r²SCAN run on LaNiIrAl5 in Imm2 finished: ε″ (interband, 0.5 eV) = 45, ε″ (interband, 0.75 eV) = 39, ε″ (interband, 1 eV) = 36, ε″ (interband, 1.25 eV) = 31, ε″ (interband, 1.5 eV) = 24, ε″ (interband, 2 eV) = 18
r²SCAN run on AlZnAu6 in P-6m2, No. 187 finished: avg. Im ε_inter for λ from 800 to 2500 nm = 33
r2SCAN shifted to the HSE06 gap run on Cu3B6O12·H2O in Fdd2, No. 43 finished: direct absorption edge (α = 1 μm⁻¹) = 4.07 eV, computed offset of the absorption onset above the band gap = 0.14 eV, direct absorption edge (α = 10 μm⁻¹) = 4.22 eV, absorption coefficient at 589 nm from direct transitions = 0.00 per μm, ideal solar conversion efficiency of a 0.5 micron thick PV cell without phonon-assisted absorption = 0.0 %
r2SCAN+U run on NiAgF4 in P2_1/c, No. 14 finished: net spin moment = 0.00 Bohr magnetons per atom
r²SCAN run on AuAgZr6 in Pm-3, No. 200 finished: mean Bader effective charge QB of Zr = 0.70 e, mean Bader effective charge QB of Ag = -1.85 e, mean Bader effective charge QB of Au = -2.37 e
r²SCAN run on Al5PtMg in P4/mmm, No. 123 finished: formation energy per atom = -0.38 eV/atom
r2SCAN+U run on VFe3Zn2O8 in C2/m, No. 12 finished: mh* along a = 1.7 m_e, effective mass of holes in the b direction = 4.9 m_e
r²SCAN run on Li8Be5B6O18 in P-1, No. 2 finished: electron effective mass at 6° from [011] = 0.50 m_e, effective mass of electrons at an angle of 5° to the normal of the (100) plane = 0.81 m_e, electron effective mass at 4° from [01−1] = 0.87 m_e
r²SCAN run on CeNiGa2 in Cmmm finished: 5d-projected local density of states at the Fermi level per eV per cerium atom = 0.71, 4f-projected local density of states at the Fermi level per eV per cerium atom = 1.13, 3d-projected local density of states at the Fermi level per eV per nickel atom = 0.45, 4s-projected local density of states at the Fermi level per eV per gallium atom = 0.017, 4p-projected local density of states at the Fermi level per eV per gallium atom = 0.37
r2SCAN+rVV10 run on C2H6ONCl in P21/m finished: bulk-to-shear modulus ratio = 2.70, longitudinal sound velocity vL = 4.20 km s⁻¹, sound velocity vT (shear mode) = 2.09 km s⁻¹, Debye velocity = 2.34 km s⁻¹, Debye temp. = 327 K, glass limit of κ_lat = 1.0 W/(m K)
r²SCAN run on HfCr2MnS6 in R3, No. 146 finished: conduction-band effective mass = 1.30 m_e
r2SCAN+rVV10 run on Cs2TlGaCl6 in Fm-3m finished: formation energy per atom = -1.79 eV/atom
r²SCAN run on Sn2Ni4La in I4/mcm, No. 140 finished: absolute value of eQV_zz/h at the nickel nucleus = 7.46 MHz, max. NQR freq. (Ni) = 3.73 MHz, Vzz(Sn) = 8.42 ×10²¹ V/m², (Vxx − Vyy)/Vzz at the Sn site = 0.20
r2SCAN+U run on Ti4Fe6O15 in P-1, No. 2 finished: volume magnetization μ0M = 0.71 T
r2SCAN+rVV10 run on Sn4GeSe5 in I4 finished: computed aV (lowest direct gap) = 4.26 eV, bulk modulus B = 46.2 GPa
r2SCAN+rVV10 run on C19H13BrO in P-1, No. 2 finished: absolute value of eQV_zz/h at the bromine nucleus = 546 MHz, max. NQR freq. (Br) = 274 MHz
r2SCAN with spin–orbit coupling run on MoCa2SrO6 in P2_1/c, No. 14 finished: SOC-induced valence-band spin splitting = 0.00 meV, valence-band spin-splitting coefficient α = 0.00 eV Å, spin-orbit-induced spin splitting in the conduction band = 0.00 meV, CB spin-splitting coefficient α = 0.00 eV Å
r²SCAN run on Ca2CrN2 in C2/m finished: elastic constant C46 = -8.9 GPa
r²SCAN run on MnZr2Hf3 in Cmmm, No. 65 finished: unscreened Drude ħω_p = 3.30 eV, smallest principal Drude plasma energy ħω_p = 2.69 eV, lowest plasmon energy ħω_pl = 17.10 eV, αs (opaque sample) = 42 %, fraction of daylight transmitted by a 10-nm-thick film = 19 %, spectral extent of optical hyperbolicity = 0.00 eV
r²SCAN run on Y5ScIn3 in P-62m finished: formation energy per atom = -0.48 eV/atom
r²SCAN run on Ti3Cu4Ga2 in C2/m finished: elastic constant C11 = 227 GPa, elastic constant C12 = 90.9 GPa, elastic constant C13 = 98.7 GPa, elastic constant C22 = 279 GPa, elastic constant C23 = 86.9 GPa, elastic constant C33 = 198 GPa
r²SCAN run on AuPdRhHf in Pmmm, No. 47 finished: resistivity × MFP, worst axis = 56.5 ×10⁻¹⁶ Ω m²
r²SCAN run on GaZnRh in C2/m, No. 12 finished: reflectivity at 450 nm = 45 %, reflectivity at 550 nm = 49 %, reflectivity at 633 nm = 53 %, reflectivity at 650 nm = 53 %
r²SCAN run on ScRu5Al4 in P4/mmm finished: 3d-projected local density of states at the Fermi level per eV per scandium atom = 0.37, 4d-projected local density of states at the Fermi level per eV per ruthenium atom = 1.37, 3p-projected local density of states at the Fermi level per eV per aluminum atom = 0.22
r2SCAN+U run on Co4SrBa3O12 in Pmm2, No. 25 finished: mean atoms-in-molecules (AIM) basin volume for Ba = 22.1 Å^3, mean atoms-in-molecules (AIM) basin volume for Sr = 17.3 Å^3, mean atoms-in-molecules (AIM) basin volume for Co = 6.5 Å^3, mean atoms-in-molecules (AIM) basin volume for O = 12.4 Å^3
r2SCAN+rVV10 run on TlCs2GeCl5 in Cmc2_1, No. 36 finished: average volume per atom = 32.6 Å³ per atom
r²SCAN run on Mg3Au8 in C2/m finished: absorption cross section per unit volume of a small sphere in water from 400 to 700 nm = 24 μm²/μm³, absorption cross section per unit volume of a small sphere in water from 700 to 1350 nm = 2.5 μm²/μm³
HSE run on MnSr4N4 in Pnma, No. 62 finished: computed Eg = 1.86 eV
r²SCAN run on Zn2AgMg8 in C2/m, No. 12 finished: average volume per atom = 19.9 Å³ per atom
r²SCAN run on Bi2Pd9Nb in P4/mmm, No. 123 finished: absorption cross section per unit volume of a small sphere in water from 400 to 700 nm = 12 μm²/μm³, absorption cross section per unit volume of a small sphere in water from 700 to 1350 nm = 3.5 μm²/μm³
r²SCAN run on Ru3Ca2B5 in C2, No. 5 finished: shear modulus G = 63.8 GPa, Young's modulus of elasticity = 167 GPa, Poisson's ratio ν = 0.31, calculated density = 5.27 g cm⁻³, bulk modulus B = 141 GPa, elastic anisotropy (universal index) = 2.7
r2SCAN+U run on In2MnZnF6 in Fm-3m, No. 225 finished: Vzz(Zn) = 0.005 ×10²¹ V/m², (Vxx − Vyy)/Vzz at the Zn site = 0.00, absolute value of eQV_zz/h at the zinc nucleus = 0.015 MHz, max. NQR freq. (Zn) = 0.004 MHz, Vzz(Mn) = 0.011 ×10²¹ V/m², (Vxx − Vyy)/Vzz at the Mn site = 0.00